Simulation summary

PBEsol run on zinc-blende AlAs (F-43m), at 3 GPa finished: cell parameter a = 5.609 angstrom, density = 3.835 g/cc, mean NN distance = 2.429 angstrom, d_min(As–first shell) = 2.429 angstrom, longest As bond length in the first coordination shell = 2.429 angstrom, (V − V0)/V0 = -3.752 % [measured: AlAs (cubic, F-43m) at ambient pressure: density = 3.76 g/cm³ (300 K); AlAs (zincblende, F-43m) at ambient pressure: a = 5.661 Å (298 K)]
PBEsol run on KICl2 (No. 166) finished: me* = 0.92 mₑ
PET-OMAD-S (machine-learned potential) run on wurtzite CdTe (No. 186) finished: modulus of rigidity (Hill average) = 13.05 GPa, Young's modulus E in the Hill approximation = 35.34 GPa, elastic stiffness coefficient c11 = 57.94 GPa, elastic stiffness coefficient c12 = 33.95 GPa, elastic stiffness coefficient c13 = 27.88 GPa, elastic stiffness coefficient c33 = 68.58 GPa [measured: CdTe (F-43m): shear modulus = 14 GPa (polycrystal, 298 K); CdTe (zincblende, F-43m): Young's modulus = 37 GPa]
PBEsol run on GaBAsSb (No. 160) finished: bulk modulus = 83 GPa
PBEsol run on TiSi2 (No. 140) finished: density = 3.674 g/cc, mean NN distance = 2.598 angstrom, cell parameter a = 6.096 angstrom, lattice parameter c = 5.063 angstrom, ⟨d⟩ from the Si site to its 5 NNs = 2.638 angstrom [measured: TiSi2 (orthorhombic, Fddd): density = 3.9 g/cm³]
BLYP run on TiSiC2 (No. 115), biaxial ε∥ = +2%, (110) plane finished: atomic volume = 12 Å³ per atom
vdW-DF-C09 run on L12 InPt3 finished: DOS within ~0.2 eV of EF = 0.754 states/eV per atom, ⟨vF⟩ = 3.947 10⁵ m/s
EAM (force field) run on Al2W3Ti3 (No. 155) finished: atomic volume = 17 Å³ per atom
PBEsol run on Pd2Hf (No. 139) finished: density = 13.20 g/cc, mean NN distance = 2.767 angstrom, cell parameter a = 3.381 angstrom, lattice parameter c = 8.616 angstrom, ⟨d⟩ from the Hf site to its 10 NNs = 2.796 angstrom [measured: a = 3.4 Å (MoSi2 type)]
PBEsol run on RhNb (No. 194) finished: resistivity–mean free path product in the basal plane = 8.837 10⁻¹⁶ Ω m², c-axis resistivity scaling figure of merit (ρ0λ) = 7.823 10⁻¹⁶ Ω m²
LDA run on ZnBa (No. 221) finished: atomic volume = 30 Å³ per atom
PET-OMAD-S (machine-learned potential) run on ZrTiNi2Sn2 (P-4m2) finished: atomic volume = 18 Å³ per atom